[PBE] ordered Sn0.5Si0.5O2 [P-421m], neutral vacant silicon site, supercell of 24 atoms: net spin moment of the cell = 4 μB, largest spin moment on one atom = 0.586 μB
[LDA] ordered W0.75Mo0.25O3 [Cm], nitrogen at the oxygen position (site 6 of 7), N doping level: 8.33%: net spin moment of the cell = 1 μB, largest spin moment on one atom = 0.481 μB
[SCAN] ordered InAs0.25P0.75 [P-43m], neutral vacant phosphorus site, supercell of 32 atoms (remark: doubtful: the moment doesn't fit the electron count, so bands are partly filled on this k-mesh): net spin moment of the cell = 0.852 μB, largest spin moment on one atom = 0.048 μB
[PBE] nitratine (NaNO3) [R-3c], neutral vacant nitrogen site, supercell of 30 atoms: net spin moment of the cell = 1 μB, largest spin moment on one atom = 0.272 μB
[LAK] Sb2S2BrI, selenium at the iodine position in a sheet, Se doping level: 25%: net spin moment of the cell = 1 μB, largest spin moment on one atom = 0.210 μB
[r²SCAN] Mn2SrO4 [C2/c], neutral vacant oxygen site (site 2 of 2), supercell of 28 atoms: net spin moment of the cell = 0.000 μB, largest spin moment on one atom = 3.477 μB
[PBEsol] Mn2CaSb2 [P-3m1], bismuth at the antimony position, sublattice concentration 1/12: net spin moment of the cell = 0.000 μB, largest spin moment on one atom = 4.231 μB
[r²SCAN+rVV10] PtSn3S7Se [R3m], arsenic at the selenium position, sublattice concentration 1/4: net spin moment of the cell = 1 μB, largest spin moment on one atom = 0.328 μB
[PBEsol] Al4As3Sb [Pmm2], Te substituting for Sb, 1 in 4 (remark: doubtful): net spin moment of the cell = 0.084 μB, largest spin moment on one atom = 0.001 μB
[PBEsol] shandite Pb2Ni3S2, neutral vacant lead site (8-fold site), supercell of 28 atoms (remark: doubtful): net spin moment of the cell = 0.478 μB, largest spin moment on one atom = 0.041 μB
[PBE+rVV10L] Al2Ga2InAs5 [R3m], tin at the arsenic position (next to 4 Al), sublattice concentration 1/20 (remark: doubtful): net spin moment of the cell = 0.485 μB, largest spin moment on one atom = 0.143 μB
[PBEsol] SnGe7Si4 [P3m1], neutral vacant germanium site (site 2 of 7), supercell of 36 atoms (remark: doubtful): net spin moment of the cell = 0.292 μB, largest spin moment on one atom = 0.020 μB
[r²SCAN+D3(BJ)-ATM] Sn3HfS8 [Cm], bismuth at the tin position (site 3 of 3), sublattice concentration 1/6 (remark: doubtful: the moment doesn't fit the electron count, so bands are partly filled on this k-mesh): net spin moment of the cell = 0.653 μB, largest spin moment on one atom = 0.067 μB
[r²SCAN+D3(BJ)] ordered Mg0.5Zn0.5O [R-3m], neutral vacant magnesium site, supercell of 32 atoms: net spin moment of the cell = 2 μB, largest spin moment on one atom = 0.202 μB
[PBEsol] Ba3Si4 [P42/mnm], cesium at the barium position (site 2 of 3), sublattice concentration 1/12 (remark: doubtful): net spin moment of the cell = 0.448 μB, largest spin moment on one atom = 0.022 μB
[LAK] zircon-type VYO4, neutral vanadium on the yttrium site, supercell of 36 atoms: net spin moment of the cell = 2 μB, largest spin moment on one atom = 1.855 μB